We ran r²SCAN+U on Mn7SiO16 (space group Cmmm) and found that its energy lowering from the most stable collinear to a spiral spin structure is 1.5 meV per magnetic atom, its magnitude of the spin-spiral wave vector q is 242 ° per nm, its spin-spiral period length 2π/q is 15 Å and its canting angle from collinear alignment of the spin spiral's closest spins that rotate relative to each other is 69 degrees.

We ran r²SCAN+U on Fe₃GaO₄F₄ (space group Pmc2₁) and found that its energy lowering from the most stable collinear to a spiral spin structure is 6.7 meV per magnetic atom, its magnitude of the spin-spiral wave vector q is 292 ° per nm, its spin-spiral period length 2π/q is 12 Å and its canting angle from collinear alignment of the spin spiral's closest spins that rotate relative to each other is 89 degrees.

We ran r2SCAN on Mn₂AgAl (space group Fm3̄m) and found that its energy lowering from the most stable collinear to a spiral spin structure is 0.0 meV per magnetic atom, its magnitude of the spin-spiral wave vector q is 0 ° per nm and its canting angle from collinear alignment of the spin spiral's closest spins that rotate relative to each other is 0.00 degrees.

When Ca₅MgFe₄(CO₃)₁₂ (space group P1̄) is calculated with r2SCAN, the energy lowering from the most stable collinear to a spiral spin structure is 2.3 meV per magnetic atom, the magnitude of the spin-spiral wave vector q is 235 ° per nm and the spin-spiral period length 2π/q is 15 Å.